Calculated properties

molybdenum phosphide (space group P-6m2, No. 187), suspended (11-20)-oriented film, 1.13 nm in thickness,, slab of 7 atomic layers, ordered Cl adlayer (5.6 atoms/nm²) on the top surface by DFT (r2SCAN) (remark: magnetic here, unlike the bulk, perhaps spuriously) -> Cl height above the topmost atom of the film 1.55 Å, shortest Cl–Mo adsorbate–substrate distance 2.47 Å